Calculated properties

compound; case; theory; remark; classical hole capture barrier at charge +4 from the configuration coordinate diagram [eV]; Marcus activation energy for hole capture by the defect in charge state +4 [eV]
m-HfO₂; interstitial Ir atom (Irᵢ), net spin 2 μB at charge +5 and 1 μB at charge +4; HISS; "an unsure charge correction; the host also self-traps holes; such barriers missed their lab check, and real ones can be far lower"; 0.12; 0.12